Simulation summary

| Crystal | Symmetry | System | Theory | Result |
|---|---|---|---|---|
| manganese iron gallium germanide (Mn$_3$Fe$_6$Ga$_3$Ge$_2$) | P$\bar{6}$m2, No. 187 | (0001) surface plane | RPBE | energy of nitrogen adsorption with the revised Perdew–Burke–Ernzerhof (RPBE) functional -0.55 eV; energy of oxygen adsorption with the revised Perdew–Burke–Ernzerhof (RPBE) functional -0.24 eV; RPBE adsorption energy difference E$_{ads}$(N) − E$_{ads}$(O) -0.31 eV |
| Th2TcCuSb4 | P-4m2 | - | DFT (PBEsol) | magnetic moment per atom 0.00 μ_B/atom |